Calculated properties

compound	symmetry	theory	remark	net magnetization [μB/atom]
tetragonal strontium magnesium tungstate	-	DFT-HSE06	-	0.00
CaO₄SnSr	No. 4	DFT-r2SCAN	-	0.00
Heusler HoPd₂Sn	-	DFT-r2SCAN	4f moments left out	0.00
Na2BeTiO4	Pc	DFT-r2SCAN	-	0.00
Ga₃Mn₂Th	No. 191	DFT-r2SCAN	-	1.10
Tl2SbF5	P4mm	vdW-DF-cx	-	0.00
LiInTe2	R-3m	r2SCAN+rVV10	-	0.00
F₂LiNa	No. 166	DFT-r2SCAN	-	0.00
Ti3Ga	I4/mmm	DFT-r2SCAN	-	0.00
FITl₂	No. 166	r2SCAN+rVV10	-	0.00
ScTeI	Pmmn	vdW-DF3-opt2	-	0.00
palladium monohydride	No. 225	DFT-PBE	-	0.00
BaBiPbRh	No. 63	r2SCAN+rVV10	-	0.00
Nb2Sb2S4F	R-3m	vdW-DF-cx	-	0.00
AlLiNiSi	No. 216	DFT-PBEsol	-	0.00
CaMgPd2H6	Fm-3m	DFT-PBEsol	-	0.00